Tungsten replacing hafnium next to tin replacing hafnium in monoclinic HfO2 (space group P21/c, no. 14) (charge +1, spin 1/2, about C1 symmetry, nucleus: W with 7 O at 1.93 to 2.21 Å, part of the defect and with the most spin) was studied in r²SCAN on HSE06 geometries, where its Voronoi spin population of the atom equals 0.734 electrons. Phosphorus replacing carbon next to beryllium replacing silicon in 4H-SiC (4H polytype, charge 0, spin 1/2, on the hexagonal site of Si and the quasi-cubic site of C, about C1 symmetry, nucleus: C with 4 Si at 1.88 to 1.90 Å, 3.27 Å from the atom with the most spin) was studied in r²SCAN on HSE06 geometries, where its Voronoi spin population of the atom equals 0.035 electrons. Within PBEsol on HSE06 geometries, interstitial sodium next to a substitutional gold impurity in diamond cubic Si (space group Fd-3m, no. 227) (charge -1, spin 1/2, about C1 symmetry, nucleus: Si with 4 Si at 2.35 to 2.36 Å, 5.89 Å from the atom with the most spin) is found to have a Voronoi spin population of the atom of 0.034 electrons.